- Al2AsSb (P3m1), (11-20) slab, 8.3 Å thick: HSE CBM depth below vacuum 3.63 eV